Computed values

compound & case & theory & remark & solute segregation energy from a bulk interstitial position in TaN (negative for binding) [eV] \\
\hline
interstitial Cu at the (10-11) twin boundary in WC-type TaN & most stable interstitial site, one solute atom per 0.90 nm² & DFT-r2SCAN & not checked against measurements & -2.90 \\